crystal	space group	system	functional	remark	surface formation energy [J/m2]
SrSiV2O8	P-3	(10-10) slab, 9.2 Å film	BEEF-vdW	doubtful: it includes the strain energy of another functional's geometry	0.72
Zn5S2SeTe2	R3m	(11-20) slab, 8.1 Å film	LDA	doubtful: it includes the strain energy of another functional's geometry	0.35
In2AlNAs2	P3m1	(11-20) slab, 5.9 Å film	HSEsol	doubtful: it includes the strain energy of another functional's geometry	0.68
K2NiF4-type dibarium stannate	-	(100) slab, 6.2 Å film	PBEsol	-	0.95
CaRhSi	P4/nmm	(100) slab, 6.1 Å film	mBEEF	doubtful: it includes the strain energy of another functional's geometry	1.20
NiHfAs2	Pnma	(001) surface, 6.5 Å film	PBEsol	-	1.43
LiYCu2P2	P-3m1	(10-10) slab, 3.4 Å film	HISS	doubtful: it includes the strain energy of another functional's geometry	1.51
Ta8Nb5	P-1	(100) slab, 5.2 Å film	r²SCAN	-	2.66
LaPdP	P6_3/mmc	(11-20) slab, 4.2 Å film	HSE06	doubtful: it includes the strain energy of another functional's geometry	1.19
Cs2Ga2As2O	C2/m	(110) slab, 3.8 Å film	HSE06	-	0.23
Ba2Sr2P2O	I4/mmm	(100) slab, 7.2 Å film	HSE06	doubtful: it includes the strain energy of another functional's geometry	0.87
La6CSb2	Fm-3m	(111) slab, 17.3 Å film	MACE-MPA-0 (machine-learned potential)	-	0.45
HfTi2Se	Cmcm	(110) surface, 9.9 Å film	r2SCAN+SOC	doubtful: it includes the strain energy of another functional's geometry	2.02
LaNiCuGa	R3m	(11-20) slab, 8.4 Å film	r²SCAN	-	1.27
TlHBr2	I4/mcm	(100) surface, 11.0 Å film	r²SCAN	-	0.12
Ta3W2Mo3	Immm	(010) surface, 6.7 Å film	r²SCAN	-	3.22
Ag2HgGeSe2Te2	Fmm2	(110) surface, 12.3 Å film	GAM	doubtful: it includes the strain energy of another functional's geometry	0.26
Sr3GeO	Pnma	(001) surface, 3.5 Å film	PBEsol+D3	doubtful: it includes the strain energy of another functional's geometry	1.02
Cd5Se4Te	I-4	(100) slab, 4.9 Å film	GAM	doubtful: it includes the strain energy of another functional's geometry	0.46
Au3InGaSb	P2_1/m	(100) slab, 7.7 Å film	r²SCAN	-	0.66
Sr2AgBi	Fm-3m	(110) slab, 5.6 Å film	r2SCAN+D4	-	0.59
RhPdNiAl	F-43m	(110) slab, 4.2 Å film	PBEsol	-	1.97
Y2Au	Pnma	(001) slab, 13.3 Å film	HISS	doubtful: it includes the strain energy of another functional's geometry	1.21
Y3Au2Ge4	C2/m	(110) slab, 8.0 Å film	PBEsol	-	1.05
MoCo5	P-62m	(10-10) slab, 11.3 Å film	LDA	doubtful: it includes the strain energy of another functional's geometry	3.69
Cs2TlVSe4	I-42m	(100) surface, 8.4 Å film	r²SCAN	-	0.17
NbIr4Al5	P4/mmm	(101) surface, 8.7 Å film	HSE06	doubtful: it includes the strain energy of another functional's geometry	2.89
ScCuOS	P4/nmm	(101) slab, 6.6 Å film	HSE06	doubtful: it includes the strain energy of another functional's geometry	0.29
AuCu2In4	C2/m	(100) slab, 3.6 Å film	r2SCAN+SOC	-	0.90
Fe4Co3	R-3m	(0001) slab, 11.3 Å film	HSE06	doubtful: it includes the strain energy of another functional's geometry	2.38
RhCo2Pt	I-4m2	(100) slab, 5.5 Å film	r²SCAN	-	2.28
Ni3Ti-type ZrPd3	-	(10-11) slab, 9.7 Å film	PET-OMat-S (machine-learned potential)	-	1.90